{"compound": "Mg-substituted polar orthorhombic ZrO2 with Mg on 3.12% of cation sites and 1.56% of the O sites vacant to compensate it", "system": "(001) epitaxial film, biaxial strain of -1%, alloy modelled by one Zr31MgO63 SQS, spatially uniform switching by oxygen transit through the metal planes, via Pbcm", "method": "r2SCAN+rVV10", "remark": "not checked against measurements", "ferroelectric switching barrier [meV per formula unit]": 123.6, "relative energy of the reversed state (initial state = 0, dopants not redistributed) [meV per formula unit]": 0.0, "½ΔP on switching, c-axis component [μC cm⁻²]": 64.7}
{"compound": "amorphous In-Ga-Zn oxide (In:Ga:Zn = 1:1:4)", "system": "Ga atom (neighbours O at 1.84, 1.90 and 1.94 Å; nearest metal Zn at 2.76 Å; 1.66 Å from the defect) with the most spin in its sphere at an O vacancy (charge +1; the missing O was bonded to 1 Ga and 3 Zn; nearest metals Ga at 1.7 Å, Zn at 1.7 Å, Zn at 2.2 Å, Zn at 2.6 Å and Zn at 2.9 Å)", "method": "LAK on r2SCAN geometries", "remark": "a learned potential made the glass; this form is never the stable one in HSE06", "s-orbital spin population in the atom's PAW sphere [electrons]": 0.129, "p spin population ρp inside the atom's PAW sphere [electrons]": 0.128, "d-orbital spin population in the atom's PAW sphere [electrons]": -0.002}
{"compound": "bare copper(111) versus amorphous HfO2, OH coverage 6.7 nm⁻²", "system": "initial uptake of trichloro(cyclopentadienyl)hafnium after the inhibitor bis(dimethylamino)dimethylsilane (100 Pa; a layer with a one-molecule gap in each cell wherever it stays), at 10 Pa precursor", "method": "transition-state theory on r2SCAN+rVV10 (no better than guessing on published processes)", "remark": "this method missed its lab check on sticking probabilities; first steps on ideal surfaces, not a film's selectivity; one patch of a glass that a learned potential made; the limits are for a further step that takes 1 s or no time; this approach missed its lab check on selectivity; uptake on HfO2 may be too high", "lower limit of log_10[R_uptake(Cu(111))/R_uptake(HfO2)] at 150 °C": -2.9, "lower limit of log_10[R_uptake(Cu(111))/R_uptake(HfO2)] at 250 °C": -5.7, "lower limit of log_10[R_uptake(Cu(111))/R_uptake(HfO2)] at 350 °C": -7.1, "upper limit of log10(R_Cu(111)/R_HfO2) for uptake at 150 °C": 0.0, "upper limit of log10(R_Cu(111)/R_HfO2) for uptake at 250 °C": 0.1, "upper limit of log10(R_Cu(111)/R_HfO2) for uptake at 350 °C": 0.5}
{"compound": "unsupported w-ZnO(11-20) film (P6_3mc, 10 cation layers)", "system": "each face with 1 extra O in peroxide form per 29 Å² surface cell", "method": "one-shot HSE06 on r2SCAN+rVV10 orbitals and geometries", "remark": "this method missed its lab check; the k-mesh can miss a band edge", "ionisation energy from the bulk band edge (mean of both faces) [eV]": 7.75}
{"compound": "gaseous AsOF3", "system": "name: trifluorooxoarsenic", "method": "binary-encounter-Bethe (BEB) theory on Hartree-Fock orbitals with an ωB97M-V threshold", "remark": "not checked against measurements", "Maxwellian-averaged ionization rate coefficient at an electron temperature of 2 eV [m³/s]": 2.8e-17, "Maxwellian-averaged ionization rate coefficient at an electron temperature of 3 eV [m³/s]": 3.5e-16, "Maxwellian-averaged ionization rate coefficient at an electron temperature of 5 eV [m³/s]": 3.5e-15, "Maxwellian-averaged ionization rate coefficient at an electron temperature of 10 eV [m³/s]": 2.6e-14}
{"compound": "chlorinated monoclinic HfO2(-111), with 2.3 terminal Cl and 6.9 bridging Cl per nm²", "system": "etch step *HfCl2 + *O + HF(g) + H2O(g) → *HfCl2-F + *O-H + H2O(g) (HF splitting its H-F bond over HfCl2 and O, with H2O as the proton's relay), at a site where one Hf atom starts bonded to O at 1.98, O at 2.03, O at 2.06, O at 2.17, O at 2.31, Cl at 2.42, Cl at 2.73 Å, 1.31 nm² cell", "method": "HSE06-D3(BJ)//r2SCAN+rVV10", "remark": "not checked against measurements; a better way to the gas may need less; includes the strain of a crowded layer", "energy to desorb the gaseous product [eV]": 0.69}
{"compound": "P21/c monoclinic phase of ZrO2 with Al dopants on 3.12% of cation sites and Ta co-dopants on 3.12%", "system": "no applied stress, one SQS realization with cell contents Zr30AlTaO64", "method": "hybrid DFT (HSE06)", "remark": "not checked against measurements", "shortest pseudocubic lattice parameter [Å]": 5.133, "second-longest pseudocubic lattice parameter [Å]": 5.168, "maximum pseudocubic lattice parameter [Å]": 5.322}
{"compound": "otherwise H-terminated Si(110)", "system": "band of the Si-H stretch of SiH bonded to three Si (one mode per cell) at the reacting site after the step NH3(g) → NH2* + H* (at two bonded surface atoms (bare Si and bare Si)), lateral cell size 1.3 nm²", "method": "r2SCAN+rVV10", "remark": "the product may have lower forms", "harmonic wavenumber [cm-1]": 2145, "Morse-corrected vibrational frequency [cm-1]": 2065, "harmonic frequency of the deuterated isotopologue (D replacing H) [cm-1]": 1542}
{"compound": "a-Si:H with C_H = 10 at.% (simulation cell: H12Si108)", "system": "reaction Si-H + H2O → Si-OH + H2 of one molecule with one Si-H bond, at one 1.49 Å bond picked as typical, with the attacked Si bonded to H at 1.49, H at 1.49, Si at 2.30 and Si at 2.30 Å, and the leaving H to 1 Si", "method": "r2SCAN on r2SCAN+rVV10 geometries", "remark": "barely checked against measurements; a learned potential made the glass; probably about 0.2 eV too low, to judge by coupled cluster on molecules", "Ea (from the molecule's lowest state next to the bond) [eV]": 1.19}
{"compound": "rock-salt polymorph of BaO", "system": "stress-free, space group Fm-3m, pseudocubic axes a ≤ b ≤ c", "method": "DFT (LDA)", "remark": "this method missed its lab check", "a [Å]": 5.439, "b-axis lattice constant [Å]": 5.439, "lattice parameter c [Å]": 5.439, "V/Z [Å^3]": 40.23}
{"compound": "wurtzite GaN alloyed with Zn at 8.33% of the metal sites and O at 8.33% of the non-metal sites", "system": "σ = 0, Ga44Zn4N44O4 SQS (one configuration), homogeneous P reversal, wurtzite → h-BN-like → inverted wurtzite", "method": "DFT (LDA)", "remark": "the same calculation in r2SCAN+rVV10 missed its lab check; real films switch at far lower fields", "intrinsic coercive field from the maximum slope of the switching path, forward [MV/cm]": 39.2, "backward-switching intrinsic Ec, from the steepest gradient of the energy–polarization path [MV/cm]": 39.3}
{"compound": "bare W(110)", "system": "reaction SiH2(NEt2)2 → SiH(NEt2)2* + H* (SiH2(NEt2)2 = bis(diethylamino)silane) at a full inhibitor layer of aniline (bound by aniline → C6H6N* + ½ H2; 2.0 per nm²), 1.48 nm² cell, gas at 10 Pa", "method": "transition-state theory on rev-vdW-DF2//r2SCAN+rVV10", "remark": "not checked against measurements; assumes that the H is carried off; from a constrained structure, not a true saddle; with estimated vibrations", "common logarithm of the net per-site reaction rate in s⁻¹ at 150 °C, competition from other reactions ignored": 4.3, "common logarithm of the net per-site reaction rate in s⁻¹ at 250 °C, competition from other reactions ignored": 4.2, "common logarithm of the net per-site reaction rate in s⁻¹ at 350 °C, competition from other reactions ignored": 4.2}
{"compound": "precursor complex for gas-phase formation of MoO(NH2NH)(OH)Cl2 by addition of MoO2Cl2 and N2H4", "system": "singlet state", "method": "PW6B95-D3(BJ)//ωB97X-D3(BJ)", "remark": "not checked against measurements", "298 K enthalpy referenced to the isolated reactants [kJ mol⁻¹]": -78.5}
{"compound": "bilayer HfSe2 (antiparallel, AbC AcB stacking)", "system": "under 2 GPa of vertical compressive stress, atomic planes lettered upward, capitals mark anions", "method": "HSE06-D3(BJ) on r2SCAN+rVV10 geometries", "remark": "not checked against measurements", "ΔV (top vacuum − bottom vacuum) [mV]": 68.1}
{"compound": "Y-substituted polar orthorhombic ZrO2 with Y on 12.5% of cation sites and 3.12% of the O sites vacant to compensate it", "system": "no applied stress, one SQS realization with cell contents Zr28Y4O62", "method": "r2SCAN+rVV10", "remark": "a more distorted form of the stress-free polar phase is lower", "Born effective charge Z* of Y (average) [e]": 3.99, "Born effective charge Z* of Zr (average) [e]": 5.29, "Born effective charge Z* of O (average) [e]": -2.65}
{"compound": "amorphous InGaZnO4 with a low mass density of 5.24 g cm⁻³", "system": "O atom (bonded to 2 In and 1 Ga; 3.36 Å from the defect) at interstitial H (charge -1; as a hydroxyl; nearest metals Ga at 2.4 Å, Zn at 2.5 Å, Ga at 3.1 Å, Ga at 3.6 Å and Zn at 3.6 Å)", "method": "LAK on r2SCAN geometries", "remark": "such values missed their lab check; a learned potential made the glass; it may ionize in a larger cell; metals trap two of the electrons, and in HSE06 such forms are almost never as stable as charge +1; includes a lasting rearrangement of the glass", "¹⁷O C_Q [MHz]": 3.54}